DFT results

the gas-phase dissociative electron attachment e⁻ + InMe2(vinyl) → InMe(vinyl)⁻ + CH3; r²SCAN-D4//ωB97X-D3(BJ) (remark: not checked against measurements); 0 K thermochemical limit for the reaction: 1.11 eV
gas-phase dissociative electron attachment e⁻ + Mo(NtBu)H2 → Mo(NtBu)H + H⁻; B2GP-PLYP-D3(BJ)//ωB97X-D3(BJ) (remark: not checked against measurements); 0 K thermochemical limit for the reaction: 2.31 eV
gas-phase dissociative electron attachment e⁻ + GeMe3(NHtBu) → GeMe3⁻ + NHtBu; r²SCAN-D4//ωB97X-D3(BJ) (remark: not checked against measurements); 0 K thermochemical limit for the reaction: 2.11 eV
the gas-phase dissociative electron attachment e⁻ + ScCl3(PH3) → ScCl3⁻ + PH3; PBE0-D3(BJ)//ωB97X-D3(BJ) (remark: not checked against measurements); 0 K thermochemical limit for the reaction: -0.91 eV
fragmentation of an isolated ZrCl3(OSiH3) molecule into ZrCl3⁻ and SiH3O upon electron attachment; B2GP-PLYP-D3(BJ)//ωB97X-D3(BJ) (remark: not checked against measurements; a ground state's spin is unsure; spin-contaminated); 0 K thermochemical limit for the reaction: 4.55 eV
the gas-phase dissociative electron attachment e⁻ + ZrCl(OH)3 → ZrCl(OH)2 + OH⁻; r²SCAN-D4//ωB97X-D3(BJ) (remark: not checked against measurements); 0 K thermochemical limit for the reaction: 3.65 eV
the gas-phase ion-pair formation e⁻ + Ag(PH3) → Ag⁻ + PH3⁺ + e⁻; B2GP-PLYP-D3(BJ)//ωB97X-D3(BJ) (remark: not checked against measurements); 0 K thermochemical limit for the reaction: 8.75 eV
reaction SeBr4(g) + e⁻ → SeBr3(g) + Br⁻(g); ωB97M-V//ωB97X-D3(BJ) (remark: not checked against measurements); 0 K thermochemical limit for the reaction: -2.14 eV
the gas-phase dissociative ionization e⁻ + SiHI2 → SiI2 + H⁺ + 2 e⁻; r²SCAN-D4//ωB97X-D3(BJ) (remark: not checked against measurements); 0 K thermochemical limit for the reaction: 15.88 eV
the gas-phase ion-pair formation e⁻ + AuCl(PF3) → AuCl⁻ + PF3⁺ + e⁻; r²SCAN-D4//ωB97X-D3(BJ) (remark: not checked against measurements); 0 K thermochemical limit for the reaction: 11.40 eV
gas-phase dissociative electron attachment e⁻ + Zn(allyl)Cl → Zn(allyl) + Cl⁻; r²SCAN-D4//ωB97X-D3(BJ) (remark: not checked against measurements); 0 K thermochemical limit for the reaction: 0.91 eV
process AuF2(g) + e⁻ → AuF(g) + F⁺(g) + 2e⁻; PBE0-D3(BJ)//ωB97X-D3(BJ) (remark: not checked against measurements; includes a large, rough spin-orbit shift); 0 K thermochemical limit for the reaction: 20.53 eV